Calculated properties

[r²SCAN] coesite (silicon dioxide), Zn-on-Si substitution (site 1 of 2), 1 in every 8 substituted: a-axis length = 7.437 angstrom, unit-cell edge length b = 12.78 angstrom, cell parameter along the c axis = 7.457 angstrom, mean distance between the dopant and its 4 nearest neighbours = 1.883 angstrom, relative change in mean atomic volume = 8.297 %
[HSE06] monoclinic SnSSe (space group C2), neutral Sn-on-Se antisite, 36-atom supercell, elemental reference states (remark: doubtful: it includes the strain energy of another functional's geometry): defect formation energy = 1.28 eV
[r²SCAN+SOC] tetragonal Au₅Ag₄Ge (space group P4/mmm), (1 0 1) surface plane, 11.4 Å thick: near-Fermi-level density of states (DOS, window half-width ≈ 0.2 eV) = 0.314 states/eV per atom
[r²SCAN+rVV10] rhombohedral AuCoO₂ (space group R3̄m): volume = 10.8 Å3/atom
[SevenNet-l3i5 (machine-learned potential)] K2PdF3Br (space group Amm2), (010) surface, 19.8 Å film: E_surf = 0.31 J m-2
[r²SCAN] Hf6ZrCN6 (space group Cm), P substituting for N (site 2 of 6), 1 in 18: a-axis length = 5.617 angstrom, unit-cell edge length b = 3.246 angstrom, cell parameter along the c axis = 18.65 angstrom, mean distance between the dopant and its 6 nearest neighbours = 2.454 angstrom, relative change in mean atomic volume = 2.478 %
[HSE06] hexagonal ordered Sc₂In₀.₅Al₀.₅ (space group P6̄m2), (112̄0) surface plane, 4.9 Å thick: computed band gap = 0.00 eV
[PBEsol+SOC] cubic Laves phase YbCo₂ (remark: 4f moments left out): near-Fermi-level density of states (DOS, window half-width ≈ 0.4 eV) = 1.280 states/eV per atom, highest spin magnetic moment among all atomic sites = 0.953 μB, largest orbital moment magnitude on any atom = 0.083 μB
[HSEsol] tetragonal tungsten digermanide (space group I4/mmm), (1 0 1) surface plane, 9.2 Å thick: vacuum work function = 4.92 eV
[r²SCAN] tetragonal LaIr₂B₂N (space group I4/mmm): near-Fermi-level density of states (DOS, window half-width ≈ 0.4 eV) = 0.173 states/eV per atom
[optB88-vdW] Sr2ZnSb2 (space group Cmc21): computed largest E_g near the Fermi energy = 0.444 eV, computed HOMO-LUMO energy gap ΔE_HL = 0.444 eV
[r²SCAN] LaMn2Al2C (space group P4/mmm), neutral La vacancy, 24-atom cell: near-Fermi-level density of states (DOS, window half-width ≈ 0.4 eV) = 0.559 states/eV per atom, spin polarization around the Fermi energy = 18.29 %
[PBEsol+D3(BJ)] rhombohedral Cs₄BeP₂ (space group R3̄m): computed band gap = 0.97 eV
[LDA (VWN)] GaP (space group P42/mnm), (100) surface, 13.3 Å film: computed band gap = 1.29 eV [lab value: bulk GaP (phase not stated): band gap 2.25 eV (298 K, from conductivity slope or optical absorption edge, not stated which)]
[GGA-PBEsol] tetragonal Ti₄MnCo₅ (space group P4/mmm), (1 1 0) surface plane, 4.2 Å thick: vacuum work function = 4.24 eV
[LDA] triclinic SnSbTe₃ (space group P1̄), neutral Sb-on-Te antisite (next to 3 Sb and 3 Sn), calculated in a cell of 30 atoms: near-Fermi-level density of states (DOS, window half-width ≈ 0.4 eV) = 0.462 states/eV per atom